| Compound | Symmetry | Theory | Remark | Energy of mixing from Pd3B and Pd3C in the P6322 structure [meV/atom] |
|---|---|---|---|---|
| Pd6BC | P312, #149 | WC | doubtful: it includes the strain energy of another functional's geometry | -1.456 |